{"compound": "Ru₂LaBGe₂", "space_group": "P4/mmm, no. 123", "method": "PET-OMAD-S (machine-learned potential)", "ΔEf [eV per atom]": -0.58}
{"compound": "GaPdZrMg", "space_group": "F-43m, no. 216", "method": "rev-vdW-DF2", "ΔEf [eV per atom]": -0.58}